Computed values

Calculations on an H atom (neighbours Zn at 1.78 Å (which has 3 O), In at 1.97 Å (5 O), Zn at 1.97 Å (3 O); nearest O at 2.72 and 2.74 Å) at an O vacancy holding one H (charge +1; as H on metal; the missing O was bonded to 1 In and 3 Zn; nearest metals Zn at 1.9 Å, In at 1.9 Å, Zn at 2.0 Å, Zn at 3.1 Å and Zn at 3.2 Å) in low-density amorphous structure of InGaZnO₄ at 4.75 grams per cubic centimetre with LAK on r2SCAN geometries (remark: such values missed their lab check, which had only other elements; a learned potential made the glass) yield a nuclear quadrupole coupling constant C_Q of ²H of -0.040 MHz and an EFG asymmetry parameter η of 0.82.